Calculated properties

When K2BaSn2S4 (No. 12) is calculated with r2SCAN+rVV10 shifted to the HSE06 gap, the refractive index at long wavelengths is 2.60, the electronic permittivity is 6.74, the refractive index at 589 nm is 3.36, the birefringence at long wavelengths is 0.556, the birefringence at 589 nm is 2.491 and the onset of direct absorption at 1 per μm is 1.44 eV.
When KPbSb (No. 186) is calculated with r2SCAN+rVV10 shifted to the HSE06 gap, the refractive index at long wavelengths is 3.48, the electronic permittivity is 12.1, the refractive index at 589 nm is 4.30, the birefringence at long wavelengths is 0.570, the birefringence at 589 nm is 1.942 and the onset of direct absorption at 1 per μm is 0.83 eV.
When Li3NpS3 (No. 148) is calculated with r2SCAN shifted to the HSE06 gap, the refractive index at long wavelengths is 2.18, the electronic permittivity is 4.77, the refractive index at 589 nm is 2.34, the birefringence at long wavelengths is 0.088, the birefringence at 589 nm is 0.192 and the onset of direct absorption at 1 per μm is 2.62 eV.
We ran r2SCAN shifted to the HSE06 gap + SOC on BiSnF5 (No. 8) and found that its refractive index at long wavelengths is 1.85, its electronic permittivity is 3.44, its refractive index at 589 nm is 1.90, its birefringence at long wavelengths is 0.068, its birefringence at 589 nm is 0.073 and its Abbe number is 23.
When C15H16N2O6 (P21) is calculated with r2SCAN+rVV10 shifted to the HSE06 gap, the refractive index at long wavelengths is 1.66, the electronic permittivity is 2.77, the refractive index at 589 nm is 1.69, the birefringence at long wavelengths is 0.143, the birefringence at 589 nm is 0.157 and the Abbe number is 38.
When FeTeBr7 (No. 1) is calculated with r2SCAN+U+rVV10 shifted to the HSE06 gap, the refractive index at long wavelengths is 2.19, the electronic permittivity is 4.79, the refractive index at 589 nm is 2.38, the birefringence at long wavelengths is 0.050, the birefringence at 589 nm is 0.065 and the Abbe number is 6.3.
When half-Heusler TiPtGe (No. 216) is calculated with r2SCAN shifted to the HSE06 gap, the refractive index at long wavelengths is 3.93, the electronic permittivity is 15.4, the refractive index at 589 nm is 4.83, the onset of direct absorption at 1 per μm is 2.57 eV, the calculated onset above band gap is 0.93 eV and the onset of direct absorption at 10 per μm is 2.66 eV.
When CaIrTeO6 (P-31c) is calculated with r2SCAN shifted to the HSE06 gap, the refractive index at long wavelengths is 2.30, the electronic permittivity is 5.29, the refractive index at 589 nm is 2.39, the birefringence at long wavelengths is 0.576, the birefringence at 589 nm is 1.624 and the onset of direct absorption at 1 per μm is 1.76 eV.
We ran r2SCAN shifted to the HSE06 gap on KNa3MoO5 (No. 12) and found that its refractive index at long wavelengths is 1.81, its electronic permittivity is 3.29, its refractive index at 589 nm is 1.86, its birefringence at long wavelengths is 0.156, its birefringence at 589 nm is 0.189 and its Abbe number is 22.
We ran r2SCAN+rVV10 shifted to the HSE06 gap on C2H14N2Nd2O16S4 (No. 14) and found that its refractive index at long wavelengths is 1.65, its electronic permittivity is 2.72, its refractive index at 589 nm is 1.66, its birefringence at long wavelengths is 0.066, its birefringence at 589 nm is 0.070 and its Abbe number is 62.
We ran r2SCAN+rVV10 shifted to the HSE06 gap on K3Sr3AlP4 (No. 186) and found that its refractive index at long wavelengths is 2.49, its electronic permittivity is 6.20, its refractive index at 589 nm is 2.89, its birefringence at long wavelengths is 0.029, its birefringence at 589 nm is 0.081 and its onset of direct absorption at 1 per μm is 1.94 eV.
When C7H7ClCuNO2 (No. 14) is calculated with r2SCAN+rVV10 shifted to the HSE06 gap, the refractive index at long wavelengths is 1.83, the electronic permittivity is 3.36, the refractive index at 589 nm is 1.91, the birefringence at long wavelengths is 0.371, the birefringence at 589 nm is 0.435 and the onset of direct absorption at 1 per μm is 2.63 eV.
When Li2ZnGeF6 (R3) is calculated with r2SCAN shifted to the HSE06 gap, the refractive index at long wavelengths is 1.63, the electronic permittivity is 2.66, the refractive index at 589 nm is 1.66, the birefringence at long wavelengths is 0.009, the birefringence at 589 nm is 0.008 and the Abbe number is 36.
We ran r2SCAN shifted to the HSE06 gap on ordered CuInTe0.5S1.5 (No. 5) and found that its refractive index at long wavelengths is 2.90, its electronic permittivity is 8.43, its refractive index at 589 nm is 3.14, its birefringence at long wavelengths is 0.055, its birefringence at 589 nm is 0.095 and its onset of direct absorption at 1 per μm is 1.08 eV.
We ran r2SCAN+rVV10 shifted to the HSE06 gap on C6S4I4 (P-1) and found that its refractive index at long wavelengths is 2.18, its electronic permittivity is 4.75, its refractive index at 589 nm is 2.36, its birefringence at long wavelengths is 0.408, its birefringence at 589 nm is 0.603 and its onset of direct absorption at 1 per μm is 2.04 eV.
When Rb2ZnF5 (No. 123) is calculated with r2SCAN shifted to the HSE06 gap, the refractive index at long wavelengths is 1.58, the electronic permittivity is 2.48, the refractive index at 589 nm is 1.71, the birefringence at long wavelengths is 0.265, the birefringence at 589 nm is 0.449 and the onset of direct absorption at 1 per μm is 2.50 eV.
When Bi2AlS4I (No. 12) is calculated with r2SCAN+rVV10 shifted to the HSE06 gap, the refractive index at long wavelengths is 2.95, the electronic permittivity is 8.72, the refractive index at 589 nm is 3.32, the birefringence at long wavelengths is 0.308, the birefringence at 589 nm is 0.421 and the onset of direct absorption at 1 per μm is 2.35 eV.
When Rb4CeAc3O8 (R-3m) is calculated with r2SCAN+U shifted to the HSE06 gap, the refractive index at long wavelengths is 1.82, the electronic permittivity is 3.31, the refractive index at 589 nm is 1.85, the birefringence at long wavelengths is 0.064, the birefringence at 589 nm is 0.068 and the onset of direct absorption at 1 per μm is 4.14 eV.
We ran r2SCAN+U shifted to the HSE06 gap on AgBiFe2O6(O2) (No. 1) and found that its refractive index at long wavelengths is 3.48, its electronic permittivity is 12.1, its refractive index at 589 nm is 2.77, its birefringence at long wavelengths is 1.188, its birefringence at 589 nm is 0.696 and its onset of direct absorption at 1 per μm is 0.95 eV.
When CsAgBr2 (No. 63) is calculated with r2SCAN+rVV10 shifted to the HSE06 gap, the refractive index at long wavelengths is 1.87, the electronic permittivity is 3.49, the refractive index at 589 nm is 1.91, the birefringence at long wavelengths is 0.017, the birefringence at 589 nm is 0.019 and the Abbe number is 26.
We ran r2SCAN+rVV10 shifted to the HSE06 gap on SrSb2F12 (No. 2) and found that its refractive index at long wavelengths is 1.49, its electronic permittivity is 2.22, its refractive index at 589 nm is 1.50, its birefringence at long wavelengths is 0.017, its birefringence at 589 nm is 0.018 and its Abbe number is 87.
We ran r2SCAN+rVV10 shifted to the HSE06 gap on RbKBe2Cl6 (C2/c) and found that its refractive index at long wavelengths is 1.56, its electronic permittivity is 2.44, its refractive index at 589 nm is 1.58, its birefringence at long wavelengths is 0.047, its birefringence at 589 nm is 0.049 and its Abbe number is 54.
When CoVBr6 (C2/m) is calculated with r2SCAN+U+rVV10 shifted to the HSE06 gap, the refractive index at long wavelengths is 2.42, the electronic permittivity is 5.85, the refractive index at 589 nm is 1.86, the birefringence at long wavelengths is 0.318, the birefringence at 589 nm is 1.840 and the onset of direct absorption at 1 per μm is 1.64 eV.
We ran r2SCAN shifted to the HSE06 gap on RbKZnSn (P21/m) and found that its refractive index at long wavelengths is 3.07, its electronic permittivity is 9.41, its refractive index at 589 nm is 4.30, its birefringence at long wavelengths is 0.633, its birefringence at 589 nm is 1.550 and its onset of direct absorption at 1 per μm is 0.96 eV.